At the r2SCAN level, rhombohedral K4Pb3O8 (R-3m, No. 166) shows an E_form of -1.26 eV atom⁻¹.
At the r2SCAN level, monoclinic Rh2SnSb (P21/m, No. 11) shows an E_form of -0.55 eV atom⁻¹.
According to r2SCAN, tetragonal VPd14Ag (P4/mmm, No. 123) has an E_form of -0.09 eV atom⁻¹.
According to r2SCAN, orthorhombic Sr3Al2Si3 (Cmcm, No. 63) has an E_form of -0.39 eV atom⁻¹.
According to r²SCAN+rVV10, monoclinic SrSnI4 (C2/m, No. 12) has an E_form of -1.22 eV atom⁻¹.
According to r2SCAN, monoclinic Sc4Ag3Zn2 (C2/m, No. 12) has an E_form of -0.25 eV atom⁻¹.
According to r²SCAN+rVV10, Y6ScSe8 (Fm-3m) has an E_form of -2.10 eV atom⁻¹.
At the r²SCAN+rVV10 level, rhombohedral Ca2NiGa (R3m, No. 160) shows an E_form of -0.31 eV atom⁻¹.
According to r2SCAN, Sc2ZrNi4Si4 (Immm) has an E_form of -0.88 eV atom⁻¹.
At the r²SCAN+U level, triclinic CuU3O10 (P-1, No. 2) shows an E_form of -2.99 eV atom⁻¹.
At the r²SCAN+rVV10 level, orthorhombic C4H6ClLiN2 (Pca21, No. 29) shows an E_form of -0.31 eV atom⁻¹.
According to r2SCAN, Mn2Pd4SnSb (R-3m) has an E_form of -0.48 eV atom⁻¹.
According to r2SCAN, Ti4Ni2Al5 (P2/m) has an E_form of -0.44 eV atom⁻¹.
According to r2SCAN, orthorhombic Ni3Pd2Ga8 (Cmmm, No. 65) has an E_form of -0.39 eV atom⁻¹.
According to r2SCAN, tetragonal ZrMnAs2 (P4/nmm, No. 129) has an E_form of -0.76 eV atom⁻¹.
According to r2SCAN, orthorhombic LiCdPO4 (Pna21, No. 33) has an E_form of -2.25 eV atom⁻¹.
At the r2SCAN level, ZrNiZn2 (Cmcm) shows an E_form of -0.36 eV atom⁻¹.
At the r2SCAN level, monoclinic MnRh2IrS8 (P2/m, No. 10) shows an E_form of -0.49 eV atom⁻¹.
At the r2SCAN level, tetragonal TaRuPt2 (P4/mmm, No. 123) shows an E_form of -0.64 eV atom⁻¹.
At the r2SCAN level, rhombohedral Sc4Au3Ge (R-3m, No. 166) shows an E_form of -0.83 eV atom⁻¹.
At the r2SCAN level, rhombohedral Mn3Sc3Se8 (R-3m, No. 166) shows an E_form of -1.44 eV atom⁻¹.
At the r²SCAN+rVV10 level, LiBr·H2O (Pmma) shows an E_form of -1.37 eV atom⁻¹. Experiment gives LiBr(H2O) (phase not stated) a formation enthalpy of -662.3 kJ/mol (298.15 K).
According to r²SCAN+rVV10, C14H14IN3 (P-1) has an E_form of -0.05 eV atom⁻¹.
At the r2SCAN level, orthorhombic ScZr2Rh (Immm, No. 71) shows an E_form of -0.46 eV atom⁻¹.
At the r2SCAN level, cubic Co2Zn3Si (Fd-3m, No. 227) shows an E_form of -0.20 eV atom⁻¹.
According to r²SCAN+rVV10, cubic Tl2SI6 (Fm-3m, No. 225) has an E_form of -0.21 eV atom⁻¹.
At the r2SCAN level, ScZrZn4 (F-43m) shows an E_form of -0.35 eV atom⁻¹.
At the r2SCAN level, tetragonal ScNb2Mn3 (P4/mmm, No. 123) shows an E_form of 0.04 eV atom⁻¹.
At the r2SCAN level, monoclinic Y6AgS5 (C2/m, No. 12) shows an E_form of -1.92 eV atom⁻¹.
At the r2SCAN level, monoclinic RbKTiO3 (P21/m, No. 11) shows an E_form of -2.64 eV atom⁻¹.
According to r2SCAN, hexagonal Zr5Ge3Si (P63/mcm, No. 193) has an E_form of -0.89 eV atom⁻¹.
According to r2SCAN, FrAsP2O8 (P-3) has an E_form of -2.05 eV atom⁻¹.